DFT results

Crystal	Case	Functional	Shortest tellurium–carbon distance [Å]	Tellurium–nitrogen distance [Å]
gaseous TeMe(NEt2)⁻	doublet, in loosely held pieces, anion of: (diethylamido)(methyl)tellurium	ωB97X-D3(BJ)	2.164	4.478